Computed values

Sr₂AgBr₅ (C2/c) | r2SCAN+rVV10 shifted to the HSE06 gap | refractive index at 589 nm (at 17° from a) 1.95 | refractive index at 589 nm (along b) 1.95 | refractive index at 589 nm (at 11° from c) 1.97
Y₄OsBr₄ (C2/c) | r2SCAN+rVV10 shifted to the HSE06 gap | refractive index at 589 nm (along b) 3.17 | refractive index at 589 nm (nearly perpendicular to the bc plane) 3.37 | refractive index at 589 nm (at 5° from c) 4.26
Na₂InVF₈ (Cmmm) | r2SCAN+U shifted to the HSE06 gap | refractive index at 589 nm (along a) 1.48 | refractive index at 589 nm (along b) 1.41 | refractive index at 589 nm (along c) 1.46
Cs₃KAs₂O₅ (Cm) | r2SCAN shifted to the HSE06 gap | refractive index at 589 nm (at 34° from a) 1.74 | refractive index at 589 nm (along b) 1.78 | refractive index at 589 nm (at 42° from c) 1.86
Fe₄O₅F₃ (Pc) | r2SCAN+U shifted to the HSE06 gap | refractive index at 589 nm (along b) 2.91 | refractive index at 589 nm (at 26° from a) 2.93 | refractive index at 589 nm (at 20° from c) 3.99
Rb₃NaCo₂Br₈ (P3̄m1) | r2SCAN+U+rVV10 shifted to the HSE06 gap | refractive index at 589 nm (across c) 1.72 | refractive index at 589 nm (along c) 1.75
NiCoCl₄ (P2/m) | r2SCAN+U+rVV10 shifted to the HSE06 gap | refractive index at 589 nm (perpendicular to the ab plane) 1.89 | refractive index at 589 nm (along a) 1.96 | refractive index at 589 nm (along b) 1.96
NaCr₂CmO₈ (I4̄m2) | r2SCAN shifted to the HSE06 gap | refractive index at 589 nm (across c) 2.15 | refractive index at 589 nm (along c) 2.27